First-principles data

cotunnite-type CaF₂; PET-MAD-S 1.6+D3(BJ) (machine-learned potential); heat of formation -4.28 eV per atom [observed: CaF2 (fluorite, Fm-3m): formation enthalpy = -1228 kJ/mol (298.15 K)]